DFT results

## Al-terminated CsCl-type ScAl(100) with a flat, clean surface, primitive surface cell
PBEsol + Boltzmann transport results
remark: the same calculation in r2SCAN missed its lab check on pure metals
diffuseness 1 - p of electron scattering (share of drift momentum lost, 0 if specular): 0.030
added resistivity times thickness per surface of a thick film: 1.05 μΩ cm nm
diffuseness 1 - p of electron scattering (share of drift momentum lost, 0 if specular) (before relaxation): 0.120
added resistivity times thickness per surface of a thick film (if it were fully diffuse): 35.50 μΩ cm nm

## thin melt-and-quench SiO2 overlayer on the (110) surface of CsCl-type IrAl, overlayer of 38 atoms/nm², configurational average (n = 2), 101 Å² surface supercell
PBEsol + Boltzmann transport results
remark: the same calculation in r2SCAN missed its lab check on pure metals; a learned potential made the layer; a wider cell would probably scatter more
diffuseness 1 - p of electron scattering (share of drift momentum lost, 0 if specular): 0.443
added resistivity times thickness per surface of a thick film (averaged over current directions): 18.09 μΩ cm nm
added resistivity times thickness per surface of a thick film (current along [001]): 13.51 μΩ cm nm
added resistivity times thickness per surface of a thick film (current along [1-10]): 22.50 μΩ cm nm

## fcc Ir(111) slab with one H adsorbate atom per surface supercell, slab supercell with a 102 Å² surface area per side
LAK + Boltzmann transport results
remark: the same calculation in r2SCAN missed its lab check
diffuseness 1 - p of electron scattering (share of drift momentum lost, 0 if specular): 0.595
added resistivity times thickness per surface of a thick film: 3.52 μΩ cm nm
diffuse-scattering cross-section per defect: 12.0 Å²
rise in resistivity times thickness over the clean surface's, scaled to one defect per nm²: 0.71 μΩ cm nm

## atomically flat, clean C40 NbSi2 (10-10) surface with Nb termination, termination with the outermost layer 0.66 Å above the (Si) layer beneath it, primitive surface unit cell
PBEsol + Boltzmann transport results
remark: the same calculation in r2SCAN missed its lab check on pure metals
diffuseness 1 - p of electron scattering (share of drift momentum lost, 0 if specular): 0.350
added resistivity times thickness per surface of a thick film (averaged over current directions): 11.28 μΩ cm nm
added resistivity times thickness per surface of a thick film (current along [1-210]): 11.58 μΩ cm nm
added resistivity times thickness per surface of a thick film (current along [0001]): 10.99 μΩ cm nm
diffuseness 1 - p of electron scattering (share of drift momentum lost, 0 if specular) (before relaxation): 0.358
added resistivity times thickness per surface of a thick film (if it were fully diffuse): 32.24 μΩ cm nm

## B32 LiAl(110) with a flat, clean surface, (1×1) surface cell
PBEsol + Boltzmann transport results
remark: the same calculation in r2SCAN missed its lab check on pure metals
diffuseness 1 - p of electron scattering (share of drift momentum lost, 0 if specular): 0.652
added resistivity times thickness per surface of a thick film (averaged over current directions): 37.79 μΩ cm nm
added resistivity times thickness per surface of a thick film (current along [1-10]): 23.70 μΩ cm nm
added resistivity times thickness per surface of a thick film (current along [001]): 51.14 μΩ cm nm
diffuseness 1 - p of electron scattering (share of drift momentum lost, 0 if specular) (before relaxation): 0.649
added resistivity times thickness per surface of a thick film (if it were fully diffuse): 57.97 μΩ cm nm

## bcc Mo(100) under a thin melt-quenched SiO2 layer deposited with about 4 extra O atoms per nm², overlayer of 43 atoms/nm², configurational average (n = 2), 159 Å² surface supercell
r2SCAN + Boltzmann transport results
remark: this method missed its lab check; a learned potential made the layer; the bare face reconstructs in this cell
diffuseness 1 - p of electron scattering (share of drift momentum lost, 0 if specular): 0.786
added resistivity times thickness per surface of a thick film: 10.05 μΩ cm nm

## flat, uncovered (110) face of ScSi in the CrB structure, ending in a layer of Si atoms, termination with the outermost layer 0.60 Å above the (Si) layer beneath it, primitive surface unit cell
LAK + Boltzmann transport results
remark: the same calculation in r2SCAN missed its lab check on pure metals
diffuseness 1 - p of electron scattering (share of drift momentum lost, 0 if specular): 0.665
added resistivity times thickness per surface of a thick film (averaged over current directions): 17.45 μΩ cm nm
added resistivity times thickness per surface of a thick film (current along [001]): 1.37 μΩ cm nm
added resistivity times thickness per surface of a thick film (current along [1-10]): 33.61 μΩ cm nm
diffuseness 1 - p of electron scattering (share of drift momentum lost, 0 if specular) (before relaxation): 0.664
added resistivity times thickness per surface of a thick film (if it were fully diffuse): 26.24 μΩ cm nm

## Mo3Si(100) (A15 structure, Mo/Si-terminated) with 1 O_ads per cell, slab supercell with a 95 Å² surface area per side
LAK + Boltzmann transport results
remark: the same calculation in r2SCAN missed its lab check on pure metals
diffuseness 1 - p of electron scattering (share of drift momentum lost, 0 if specular): 0.336
added resistivity times thickness per surface of a thick film (averaged over current directions): 6.77 μΩ cm nm
added resistivity times thickness per surface of a thick film (current along the less resistive of two perpendicular surface axes): 6.69 μΩ cm nm
added resistivity times thickness per surface of a thick film (current along the more resistive of two perpendicular surface axes): 6.84 μΩ cm nm
diffuse-scattering cross-section per defect: 22.5 Å²
rise in resistivity times thickness over the clean surface's, scaled to one defect per nm²: 4.54 μΩ cm nm